Simulation summary

We ran DFT-HSE06 on orthorhombic BaSrCu3O5 (Amm2) and found that its volume is 14.1 Å³ per atom.

When trigonal W2CrSe4Te2 (P3m1) (uniaxial [0001] strain of -2.4%) is calculated with r²SCAN+rVV10 (remark: not the ground state; doubtful), the volume is 21.9 Å³ per atom.